Relaxed structures from a DFT study of C on Si's site near the interface of SiO2 on the polar faces of 4H-SiC

They can include metastable forms and reference structures, such as a clean host or a free molecule. Learned potentials proposed many of the starting structures, and made any amorphous part.

A periodic cell (C183H16O126Si239, charge -2), relaxed in HSE06:
564
Lattice="10.6704 11.089 0 -11.524 11.089 0 -0.8096 0.6209 25.9901" pbc="T T T"
C 4.097 4.655 0.503
C 3.659 15.701 0.492
C -7.908 7.621 0.63
C -1.139 3.022 0.655
C 0.997 5.297 0.729
C -4.923 6.849 0.706
C 6.192 6.882 0.722
C 3.181 7.611 0.665
C -2.8 9.034 0.704
C -3.54 12.139 0.746
C -6.564 12.734 0.662
C 4.565 12.701 0.653
C 0.554 16.397 0.737
C 1.903 2.379 0.755
C -1.887 6.055 0.789
C 0.206 8.293 0.814
C 8.291 9.071 0.768
C -5.766 9.816 0.791
C 5.339 9.797 0.836
C -8.745 10.567 0.776
C 2.34 10.591 0.795
C -0.645 11.209 0.781
C 10.468 11.192 0.793
C 1.487 13.472 0.771
C -1.489 14.147 0.806
C 6.613 14.941 0.792
C -4.467 14.986 0.797
C -2.332 17.171 0.816
C -0.224 19.383 0.832
C 7.485 11.982 0.955
Si 2.773 5.852 1.194
Si -7.881 14.002 1.227
Si 3.25 13.958 1.22
Si 2.349 16.928 1.158
Si 0.574 3.556 1.323
Si -3.219 7.312 1.334
Si -6.199 8.078 1.333
Si -4.04 10.326 1.277
Si -5.758 16.236 1.3
Si 5.331 16.188 1.292
Si -2.354 4.294 1.35
Si -0.206 6.58 1.433
Si 4.891 8.084 1.359
Si 1.922 8.833 1.351
Si -1.091 9.503 1.38
Si 7.039 10.333 1.429
Si -7.036 11.048 1.372
Si 4.072 11.04 1.377
Si -10.047 11.752 1.397
Si 1.058 11.758 1.404
Si 9.128 12.417 1.411
Si 6.247 13.181 1.368
Si -4.905 13.273 1.365
Si 0.205 14.669 1.392
Si -2.767 15.42 1.404
Si -0.638 17.682 1.449
Si -3.646 18.445 1.371
Si 1.49 19.909 1.35
Si -1.524 20.602 1.413
Si -1.868 12.456 1.507
C 2.762 5.833 3.141
C 2.339 16.926 3.12
C 0.613 3.596 3.226
C -2.349 4.342 3.241
C -3.206 7.311 3.223
C -6.205 8.069 3.218
C 4.886 8.058 3.248
C 1.917 8.806 3.244
C -4.047 10.31 3.196
C -7.043 11.036 3.25
C -4.916 13.241 3.248
C -7.892 13.988 3.16
C 3.211 13.979 3.163
C -5.781 16.202 3.205
C 5.311 16.193 3.196
C 1.495 19.893 3.24
C -0.21 6.566 3.288
C -1.084 9.519 3.263
C 7.027 10.251 3.319
C 4.053 11.03 3.264
C -10.033 11.755 3.275
C 1.054 11.76 3.282
C -1.908 12.476 3.342
C 9.201 12.476 3.308
C 6.165 13.24 3.28
C 0.207 14.698 3.271
C -2.773 15.445 3.276
C -0.641 17.661 3.302
C -3.636 18.406 3.26
C -1.507 20.611 3.291
Si 2.335 4.116 3.803
Si -3.645 5.579 3.836
Si 4.454 6.334 3.836
Si 1.507 7.069 3.849
Si -4.49 8.564 3.827
Si -6.206 14.479 3.841
Si 1.935 15.207 3.816
Si 4.036 17.423 3.817
Si 1.084 18.158 3.848
Si 0.208 1.887 3.906
Si -0.649 4.831 3.871
Si -1.504 7.797 3.88
Si 6.594 8.546 3.896
Si -7.475 9.305 3.865
Si 3.621 9.304 3.877
Si 0.633 10.025 3.884
Si -2.357 10.747 3.898
Si 8.732 10.758 3.91
Si -5.338 11.516 3.864
Si 5.761 11.512 3.895
Si -8.326 12.268 3.857
Si 2.778 12.264 3.862
Si -0.202 12.985 3.928
Si -3.212 13.722 3.894
Si 7.885 13.701 3.875
Si 4.898 14.465 3.852
Si -1.065 15.933 3.897
Si -4.072 16.685 3.862
Si -1.934 18.897 3.905
Si 0.205 21.116 3.889
C 2.341 4.117 5.724
C -3.648 5.589 5.736
C 4.456 6.335 5.74
C 1.498 7.07 5.747
C -4.499 8.56 5.73
C -6.207 14.468 5.744
C 1.926 15.212 5.733
C 4.034 17.43 5.726
C 1.075 18.16 5.748
C 0.21 1.894 5.793
C -0.649 4.842 5.759
C -1.507 7.802 5.765
C 6.59 8.543 5.785
C -7.48 9.301 5.762
C 3.615 9.3 5.774
C 0.628 10.027 5.778
C -2.366 10.751 5.779
C 8.735 10.755 5.798
C -5.346 11.503 5.755
C 5.746 11.503 5.786
C -8.33 12.259 5.762
C 2.766 12.26 5.768
C -0.22 12.986 5.801
C -3.221 13.719 5.773
C 7.88 13.715 5.771
C 4.888 14.471 5.757
C -1.073 15.938 5.775
C -4.076 16.68 5.756
C -1.934 18.894 5.788
C 0.205 21.116 5.785
Si 0.642 3.621 6.373
Si -2.364 4.352 6.363
Si 2.763 5.835 6.376
Si -0.212 6.57 6.36
Si -3.227 7.318 6.351
Si -6.205 8.062 6.365
Si 4.885 8.058 6.389
Si -9.182 8.796 6.39
Si 1.914 8.794 6.388
Si -1.081 9.525 6.392
Si -4.076 10.272 6.389
Si 7.022 10.271 6.406
Si -7.053 11.024 6.388
Si 4.044 11.023 6.4
Si -10.036 11.758 6.401
Si 1.064 11.755 6.4
Si -1.939 12.482 6.38
Si 9.16 12.483 6.386
Si -4.934 13.225 6.372
Si 6.167 13.225 6.379
Si -7.909 13.979 6.38
Si 3.195 13.98 6.389
Si 0.223 14.718 6.378
Si -2.79 15.448 6.372
Si -5.79 16.197 6.362
Si 5.31 16.196 6.357
Si 2.345 16.93 6.378
Si -0.635 17.667 6.373
Si -3.653 18.408 6.382
Si -1.507 20.622 6.406
C -2.365 4.355 8.248
C -0.212 6.577 8.239
C -3.235 7.328 8.231
C -5.797 16.199 8.245
C 5.303 16.201 8.244
C -0.634 17.671 8.25
C 0.644 3.626 8.256
C 2.758 5.836 8.277
C -6.208 8.062 8.264
C 4.884 8.06 8.281
C -9.187 8.795 8.283
C 1.908 8.793 8.279
C -1.086 9.53 8.275
C -4.084 10.276 8.28
C 7.017 10.277 8.301
C -7.061 11.018 8.287
C 4.036 11.019 8.297
C -10.043 11.758 8.295
C 1.056 11.757 8.29
C -1.947 12.478 8.251
C 9.152 12.479 8.264
C -4.943 13.214 8.255
C 6.158 13.215 8.268
C -7.911 13.973 8.282
C 3.191 13.974 8.288
C 0.222 14.719 8.255
C -2.79 15.446 8.251
C 2.337 16.93 8.279
C -3.657 18.418 8.255
C -1.51 20.623 8.293
Si -1.058 3.103 8.848
Si -1.934 6.11 8.818
Si -1.482 14.194 8.839
Si -4.532 14.945 8.831
Si 6.566 14.945 8.838
Si -2.356 17.203 8.829
Si 1.052 5.342 8.906
Si -4.932 6.829 8.887
Si -7.906 7.564 8.916
Si 3.187 7.56 8.916
Si 0.198 8.296 8.892
Si -2.803 9.041 8.892
Si -5.789 9.78 8.919
Si 5.31 9.783 8.931
Si -8.765 10.522 8.916
Si 2.336 10.519 8.914
Si -11.761 11.266 8.912
Si -0.664 11.263 8.894
Si -3.652 12.003 8.904
Si 7.449 12.006 8.922
Si -6.642 12.739 8.935
Si 4.459 12.739 8.944
Si -9.615 13.488 8.922
Si 1.487 13.491 8.916
Si -7.491 15.695 8.914
Si 3.611 15.697 8.917
Si 0.631 16.438 8.908
Si -5.358 17.918 8.893
Si -0.227 19.39 8.906
Si -3.227 20.135 8.915
C -1.049 3.091 10.71
C -1.939 6.117 10.668
C -1.475 14.182 10.697
C -4.545 14.933 10.679
C 6.551 14.934 10.691
C -2.361 17.21 10.675
C 1.048 5.338 10.816
C -4.937 6.827 10.787
C -7.907 7.567 10.824
C 3.189 7.562 10.818
C 0.19 8.291 10.78
C -2.812 9.04 10.783
C -5.795 9.779 10.826
C 5.305 9.783 10.836
C -8.774 10.523 10.806
C 2.328 10.522 10.801
C -11.77 11.273 10.805
C -0.674 11.271 10.779
C -3.655 12.007 10.81
C 7.447 12.011 10.835
C -9.62 13.496 10.829
C 1.479 13.503 10.815
C -7.49 15.694 10.821
C 3.609 15.699 10.825
C 0.625 16.438 10.817
C -5.36 17.916 10.787
C -0.236 19.385 10.797
C -3.235 20.136 10.812
C -6.649 12.735 10.865
C 4.45 12.738 10.875
Si -2.37 4.352 11.093
Si -2.795 15.442 11.082
Si -5.33 5.09 11.395
Si -0.262 6.558 11.389
Si -3.22 7.295 11.382
Si -9.204 8.799 11.422
Si 1.895 8.795 11.408
Si -1.094 9.538 11.37
Si -4.084 10.277 11.431
Si -10.058 11.764 11.411
Si 1.041 11.767 11.379
Si -1.947 12.51 11.428
Si -4.923 13.25 11.441
Si 0.174 14.716 11.437
Si -5.757 16.179 11.383
Si -0.688 17.652 11.401
Si -3.645 18.387 11.392
Si -1.517 20.632 11.405
Si -1.516 1.424 11.46
Si 0.597 3.618 11.454
Si 2.759 5.84 11.451
Si -6.202 8.055 11.471
Si 4.896 8.056 11.463
Si 7.01 10.284 11.458
Si -7.081 10.995 11.482
Si 4.02 10.998 11.493
Si 6.173 13.25 11.463
Si -7.927 13.987 11.497
Si 3.168 13.991 11.498
Si 2.337 16.933 11.458
C -2.367 4.335 12.816
C -2.795 15.428 12.805
C -1.099 9.552 13.23
C 1.035 11.775 13.224
C -5.287 5.076 13.277
C -0.293 6.529 13.289
C -3.205 7.265 13.276
C 1.871 8.794 13.278
C -4.088 10.278 13.32
C -10.059 11.766 13.268
C -5.714 16.166 13.259
C -0.723 17.624 13.304
C -3.633 18.356 13.285
C 1.442 19.885 13.295
C -1.519 20.646 13.275
C -1.526 1.449 13.437
C 0.554 3.62 13.404
C 2.776 5.855 13.355
C -6.189 8.049 13.421
C 4.908 8.05 13.396
C 7 10.286 13.352
C -7.088 10.977 13.409
C 4.011 10.983 13.424
C -1.962 12.537 13.388
C -4.91 13.263 13.37
C 6.184 13.264 13.397
C 0.126 14.725 13.375
C 2.353 16.949 13.366
C -7.947 14.006 13.459
C 3.141 14.013 13.456
Si -0.911 4.79 13.842
Si -3.467 5.433 13.794
Si -1.51 7.814 13.831
Si 0.6 10.049 13.822
Si -1.34 15.881 13.831
Si -3.895 16.522 13.784
Si -2.752 2.88 13.879
Si -6.544 6.288 13.95
Si 4.549 6.295 13.918
Si 1.412 7.072 13.887
Si -10.491 10.046 13.887
Si -2.376 10.771 13.91
Si 8.713 10.772 13.945
Si 2.712 12.24 13.95
Si -0.23 12.976 13.922
Si -3.177 13.967 13.855
Si 0.985 18.16 13.898
Si -1.944 18.905 13.862
Si 0.21 1.871 14.002
Si 2.236 4.19 14.031
Si -4.441 8.524 13.956
Si 6.646 8.524 13.959
Si -7.556 9.211 14.047
Si 3.547 9.211 14.036
Si -5.363 11.518 13.964
Si 5.725 11.529 14.03
Si -8.376 12.235 13.966
Si -6.179 14.501 13.952
Si 4.907 14.498 13.968
Si 1.801 15.287 14.038
C -2.383 4.405 15.134
C -2.809 15.486 15.12
H 1.246 7.147 15.334
H 0.822 18.238 15.344
O 0.606 10.237 15.444
O 4.806 6.151 15.542
O -1.565 7.947 15.459
O -10.44 10.213 15.531
O -2.371 10.509 15.541
O -2.022 19.037 15.492
O 1.969 4.461 15.642
O -6.29 6.131 15.578
O -4.113 8.561 15.583
O 6.954 8.553 15.587
O 3.351 8.916 15.644
O 8.71 10.505 15.573
O -5.467 11.548 15.581
O -8.595 12.12 15.595
O 2.456 12.138 15.571
O -0.077 12.793 15.57
O -5.992 14.713 15.578
O 5.05 14.688 15.598
O 1.518 15.587 15.647
O 0.397 1.65 15.662
O -7.808 8.94 15.664
O 5.609 11.598 15.652
Si -2.616 9.001 16.116
Si 0.996 11.666 16.123
Si -3.088 20.088 16.145
H -2.398 4.439 16.22
Si -10.02 11.635 16.223
H -2.824 15.525 16.205
Si -6.342 15.99 16.51
Si 4.722 15.952 16.555
O 2.49 6.713 17.033
Si 2.4 5.116 17.068
Si -8.079 8.257 17.132
Si 2.959 8.268 17.104
Si -5.337 11.863 17.148
H -1.18 12.947 17.062
Si 1.924 16.22 17.097
O 1.984 17.84 17.094
H -0.787 1.669 17.291
Si 5.726 11.824 17.257
O -4.131 12.916 17.334
O -7.656 15.604 17.364
O 3.391 15.639 17.402
O 6.972 12.832 17.485
O -4.882 5.137 17.727
O -2.37 8.928 17.682
O 0.949 11.523 17.695
O -6.682 12.558 17.739
O -5.287 16.379 17.661
O -2.865 20.039 17.712
O -6.624 8.225 17.817
O 1.68 9.003 17.754
O -9.913 11.495 17.824
O -5.066 10.431 17.866
O 5.999 10.372 17.91
O 4.42 12.496 17.928
O -1.565 12.741 17.92
O 4.278 8.353 18.014
O -1.163 1.451 18.15
O -9.097 9.095 18.081
O 1.5 4.607 18.306
O 1.024 15.683 18.323
Si -2.971 13.327 18.384
O -2.88 14.948 18.534
O -2.384 3.753 18.587
Si -5.561 9.097 18.648
Si 8.109 13.218 18.56
O -2.239 6.469 18.734
Si 1.316 10.286 18.69
Si 5.431 9.153 18.831
O -2.661 17.648 18.814
Si -2.751 7.993 18.943
O -4.361 8.098 19.038
Si -9.685 10.33 18.962
Si -3.269 19.148 18.995
O 6.646 8.087 19.08
Si -7.012 13.32 19.136
O -8.568 13.716 19.278
O 2.473 13.675 19.293
Si 5.382 15.989 19.329
Si -5.709 16.143 19.251
Si 4.016 13.162 19.37
O -6.075 14.581 19.405
Si -2.452 5.068 19.535
O 2.629 10.659 19.463
Si -2.908 16.22 19.543
O 0.013 10.041 19.604
O 4.957 14.464 19.578
Si 1.885 3.768 19.65
Si 1.398 14.794 19.65
H -6.786 17.024 19.688
O -0.427 21.179 19.702
O -3.381 12.611 19.773
H 4.353 16.935 19.756
O -6.262 9.584 20.003
O 7.667 12.629 20.004
O 0.529 3.099 20.208
O -3.931 5.158 20.181
O 4.91 9.677 20.233
O -8.625 10.658 20.166
O 0.012 14.145 20.182
O -4.394 16.344 20.172
O -2.084 8.614 20.257
O -6.613 12.268 20.283
O -2.607 19.83 20.29
O 4.252 12.175 20.599
O -1.329 4.925 20.683
Si -7.078 10.784 20.681
O -1.823 15.977 20.705
O 2.477 4.735 20.835
Si -1.027 9.723 20.782
Si 3.65 10.626 20.773
O 1.958 15.748 20.867
Si -1.512 20.859 20.871
Si -0.479 3.708 21.333
O -1.885 11.008 21.268
Si -2.876 12.282 21.265
Si -0.996 14.721 21.314
O 9.211 11.059 21.454
Si 8.242 12.377 21.494
O -1.471 2.556 21.825
O 1.136 6.798 21.753
O -2.029 13.575 21.758
O 0.637 17.787 21.809
O -0.251 9.088 22.04
O 2.985 10.168 22.065
O -0.703 20.101 22.058
Si 1.74 5.351 22.153
O -6.607 10.71 22.23
O -4.201 12.037 22.178
Si 1.219 16.318 22.193
O 0.495 4.334 22.483
O 6.951 12.284 22.502
O -0.047 15.319 22.503
Si 0.262 7.745 22.734
Si -0.24 18.744 22.776
Si -5.474 11.538 23.062
O -1.051 6.898 23.204
O -1.562 17.906 23.235
O 2.66 5.559 23.466
O 2.139 16.495 23.514
C 6.41 12.468 23.788
O 5.033 12.574 23.767
O -6.267 12.677 23.854
O -2.014 4.522 23.964
O 0.733 19.052 24.042
O 1.147 8.017 24.056
O -2.695 15.565 24.137
O 3.858 14.755 24.236
O -5.995 5.999 24.303
O 3.902 8.107 24.303
O -7.14 8.183 24.276
O -4.394 8.255 24.311
O 6.513 8.645 24.312
O -4.896 10.655 24.272
O -11.015 11.266 24.342
O 2.394 12.652 24.349
O -1.742 13.139 24.346
O 6.9 13.674 24.314
O -7.32 14.841 24.261
O -6.32 17.152 24.343
O -1.323 1.949 24.358
Si -1.39 5.943 24.447
O -8.648 10.137 24.365
O -2.338 10.399 24.362
O 0.08 11.331 24.359
O -8.845 12.705 24.387
O -2.643 21.352 24.413
O 6.644 11.33 24.522
Si -1.967 16.998 24.5
O 2.491 10.138 24.564
Si 3.318 16.204 24.598
Si -7.742 16.338 24.599
Si 3.865 13.238 24.733
Si -2.302 3.16 24.813
Si -5.757 7.512 24.83
Si 5.341 7.621 24.847
Si -8.63 8.576 24.774
Si 2.455 8.577 24.803
Si -3.745 9.689 24.838
Si -7.399 13.338 24.77
Si 7.356 9.931 24.914
Si -9.531 11.346 24.928
Si 1.591 11.376 24.929
Si 9.718 11.582 24.942
Si -1.403 11.65 24.906
Si -2.709 14.221 25.074
O 0 5.746 25.291
O -2.499 6.727 25.346
O -0.56 16.807 25.32
O -4.057 13.241 25.362
O -3.05 17.867 25.358
H 1.025 2.976 25.65
H -0.614 8.872 25.709
H -6.607 10.451 25.689
H 4.557 10.461 25.731
H 0.589 14.088 25.667
H 5.828 15.519 25.689
H -5.243 15.599 25.694
H -1.077 19.967 25.728
